First-principles data

Within PBE0, cubic NbWMoCu in F$\bar{4}$3m (remark: doubtful) is found to have a calculated maximum gap around the Fermi energy of 0.633 eV and a calculated energy gap between occupied and unoccupied states of 0.633 eV.
A neutral missing Zr atom (next to 4 Si and 3 Zn) in orthorhombic Zr$_2$ZnSi in Amm2 (calculated in a cell of 28 atoms) was studied in r2SCAN, where its D(E) averaged from about 0.4 eV below to about 0.4 eV above E$_F$ equals 0.657 states/eV per atom.
Within LDA, a neutral missing Sn atom (next to 1 Ge and 3 Si) in monoclinic Si$_3$Ge$_2$Sn in Pm (24-atom simulation cell, with respect to the elemental phases) (remark: doubtful: it includes the strain energy of another functional's geometry) is found to have a formation energy of 1.56 eV.
Zr substituting for Hf in HfTi4N5 in I4/mmm (1 in 5) was studied in r2SCAN+SOC, where its D(E) averaged from about 0.4 eV below to about 0.4 eV above E$_F$ equals 0.412 states/eV per atom.
Within r2SCAN, Pb substituting for Ge in La10Ge3As3 in P-62m (1 in 6) is found to have a substitution energy E$_{sub}$ of 0.38 eV.
orthorhombic CdTe (cadmium telluride) in Pnma was studied in sX-LDA, where its calculated E$_g$ equals 1.34 eV. When CdTe (cubic, F-43m) is measured, the band gap is 1.44 eV (direct).
monoclinic MgHgZn$_2$Te$_2$Se$_2$ in C2 was studied in r2SCAN, where its m$_h$* (harmonic average over directions) equals 0.295 m_0 and its energy relative to the composition-weighted average of MgHgZn$_2$Se$_4$ and MgHgZn$_2$Te$_4$ in their I$\bar{4}$2m forms equals 9.690 meV/atom.
orthorhombic Rb$_2$CdO$_2$(001) surface in Pbcn (9.4 Å slab) was studied in HSE06, where its electron affinity (EA) equals 1.51 eV.